Relaxed structures from a DFT study of the gas-phase abstraction ScCp2Cl + SiH3 → ScCp2 + SiH3Cl

They can include metastable forms and fragments. Learned potentials proposed many of the starting structures.

The reactants' complex (10 C, 1 Cl, 13 H, 1 Sc and 1 Si atoms, doublet), relaxed in ωB97X-D3(BJ):
26
pbc="F F F"
Sc 0.087 0.184 -0.355
C 1.422 -1.559 0.697
H 1.529 -1.557 1.781
C 2.266 -0.888 -0.226
H 3.14 -0.286 0.023
C 1.775 -1.145 -1.532
H 2.188 -0.755 -2.464
C 0.633 -1.972 -1.418
H 0.01 -2.318 -2.241
C 0.411 -2.226 -0.04
H -0.386 -2.842 0.378
C 0.997 1.541 1.471
H 1.931 1.234 1.94
C 0.873 2.385 0.336
H 1.694 2.855 -0.207
C -0.509 2.529 0.049
H -0.937 3.102 -0.772
C -1.234 1.754 0.985
H -2.32 1.678 1.047
C -0.299 1.139 1.863
H -0.543 0.472 2.691
Cl -1.253 0.496 -2.392
Si -2.537 -0.778 -0.497
H -2.591 -1.269 0.927
H -3.65 0.182 -0.665
H -2.696 -1.958 -1.379
